Simulation summary

When BaPbZr$_2$O$_6$ (space group I4mm, #107) is calculated with LDA (remark: doubtful), the m$_h$* (harmonic average over directions) is 1.077 m₀.
When Mg$_3$Cd$_2$O$_5$ (space group I4/mmm, #139) (+2.4% biaxial strain parallel to (100)) is calculated with vdW-DF-cx (remark: doubtful), the m$_h$* (harmonic average over directions) is 0.687 m₀.
When BeCd$_2$ZnSe$_4$ (space group Pmm2, #25) is calculated with LDA, the m$_h$* (harmonic average over directions) is 0.213 m₀.
We ran r²SCAN on Hf<sub>2</sub>SrBaO<sub>6</sub> (space group Pmm2, no. 25) (remark: doubtful) and found that its m$_h$* (harmonic average over directions) is 1.303 m₀.
When InGa$_3$Se$_3$S (space group P3m1, #156) is calculated with vdW-DF, the m$_h$* (harmonic average over directions) is 0.248 m₀.
When ScZnInO$_4$ (space group R3m, #160) is calculated with r2SCAN+rVV10, the m$_h$* (harmonic average over directions) is 1.901 m₀.
When a two-dimensional structure of LaYGeI$_2$ is calculated with r²SCAN, the m$_h$* (harmonic average over directions) is 0.545 m₀.
When Zn2SSe (space group P3m1) (+1.6% biaxial strain in the (0001) plane) is calculated with PBEsol, the m$_h$* (harmonic average over directions) is 0.330 m₀, the E(ε) − E(0) is 4.253 meV/atom and the average in-plane stress (tensile positive) is 2.159 GPa.
When HfSi$_3$C$_4$ (space group P3m1, #156) (3 GPa) is calculated with PBEsol, the m$_h$* (harmonic average over directions) is 0.362 m₀.
When BaPbTi2O6 (space group Pmm2) is calculated with PBE (remark: doubtful), the m$_h$* (harmonic average over directions) is 0.911 m₀.
We ran PBE on Hf$_2$ZrTiO$_8$ (space group P2, #3) (+1.6% axial strain in the [001] direction) (remark: doubtful) and found that its m$_h$* (harmonic average over directions) is 3.160 m₀.
We ran GLLB-SC on Zn$_2$SO (space group Cm, #8) ([001]–[100] shear strain: +4.5%) (remark: doubtful) and found that its m$_h$* (harmonic average over directions) is 0.627 m₀.
We ran WC on PbMgSeTe (space group P3m1, #156) (4.5 GPa) and found that its m$_h$* (harmonic average over directions) is 0.388 m₀.
When KLaHf$_2$O$_6$ (space group Fm-3m, #225) is calculated with PBEsol (remark: doubtful), the m$_h$* (harmonic average over directions) is 1.330 m₀.
When PtZnO$_2$ (space group P4/nmm, #129) (-0.75% biaxial strain parallel to (001)) is calculated with SCAN, the m$_h$* (harmonic average over directions) is 1.461 m₀.
We ran r²SCAN on ScLaBiAlO$_6$ (space group R3, #146) (remark: doubtful) and found that its m$_h$* (harmonic average over directions) is 4.077 m₀.
When YAlO$_3$ (space group R32, #155) (-1% axial strain in the [0001] direction) is calculated with PBE (remark: doubtful), the m$_h$* (harmonic average over directions) is 1.724 m₀.
We ran rev-vdW-DF2 on Sn$_2$BiTaO$_6$ (space group Pmm2, #25) (remark: doubtful) and found that its m$_h$* (harmonic average over directions) is 2.104 m₀.
When LuGa$_2$AlO$_6$ (space group R3, #146) is calculated with PBE, the m$_h$* (harmonic average over directions) is 2.586 m₀, the arithmetic mean of the Voigt and Reuss shear moduli is 77.25 GPa, the E$_{Hill}$ is 201.6 GPa, the c$_{11}$ is 323.6 GPa and the c$_{12}$ is 154.0 GPa.
We ran GLLB-SC on T2-MgAl$_2$C$_2$ (-0.8% biaxial strain parallel to (11-20)) (remark: doubtful) and found that its m$_h$* (harmonic average over directions) is 0.697 m₀.
When Mg4YNbO8 (space group I-4) is calculated with PBE, the m$_h$* (harmonic average over directions) is 3.917 m₀.
When Ge$_2$Sn$_3$SiN$_8$ (space group Pm, #6) ((100) biaxial strain, ε$_∥$ = +1.5%, ε$_⊥$ = 0) is calculated with PBE (remark: doubtful), the m$_h$* (harmonic average over directions) is 2.262 m₀.
When elpasolite Cs$_2$LiYCl$_6$ (-1% axial strain in the [110] direction) is calculated with GLLB-SC (remark: doubtful), the m$_h$* (harmonic average over directions) is 1.839 m₀.
When Ge$_3$Si$_7$ (space group Cm, #8) ((100) biaxial strain, ε$_∥$ = +2%, ε$_⊥$ = 0) is calculated with PBE, the m$_h$* (harmonic average over directions) is 0.162 m₀ and the average in-plane stress (tensile positive) is 3.695 GPa.
We ran PBE on ZrGeSiO6 (space group P2) (remark: doubtful) and found that its m$_h$* (harmonic average over directions) is 2.551 m₀.
When MoSeS (space group P-3m1) (+0.8% biaxial strain in the (0001) plane) is calculated with LDA, the m$_h$* (harmonic average over directions) is 0.806 m₀.
We ran WC on a two-dimensional structure of BiSb$_5$Te$_9$ and found that its m$_h$* (harmonic average over directions) is 0.924 m₀.
When CsSnCl$_3$ (space group Pm-3m, #221) (at the lattice parameters of CsGeCl$_3$) is calculated with RPBE, the m$_h$* (harmonic average over directions) is 0.058 m₀, the arithmetic mean of the Voigt and Reuss shear moduli is 12.69 GPa, the E$_{Hill}$ is 34.06 GPa, the c$_{11}$ is 76.15 GPa and the c$_{12}$ is 15.80 GPa.
When InAl$_2$N$_3$ (space group Cmc2$_1$, #36) (-2% biaxial strain parallel to (001)) is calculated with GLLB-SC, the m$_h$* (harmonic average over directions) is 0.797 m₀.
When ScAlN2 (space group P3m1) (on the lattice of InAlN2) is calculated with PBEsol, the m$_h$* (harmonic average over directions) is 2.306 m₀.
We ran revPBE on Pb$_2$LaTaO$_6$ (space group C2/m, #12) and found that its m$_h$* (harmonic average over directions) is 0.919 m₀.
We ran PBE+D3(BJ) on Li2GeTeO6 (space group R3) (-1% biaxial strain in the (11-20) plane) (remark: doubtful) and found that its m$_h$* (harmonic average over directions) is 1.967 m₀.